Q: What does PET-OMat-S (machine-learned potential) give for LaRu2Si2N (space group I4/mmm)?
A: The second-order elastic constant C44 is 53.71 GPa, the isotropic Poisson ratio (VRH) is 0.349, the polycrystalline longitudinal sound velocity is 5.841 km s⁻¹, the speed of sound (shear waves, polycrystal) is 2.810 km s⁻¹ and the Debye temperature derived from elastic moduli is 371.4 K.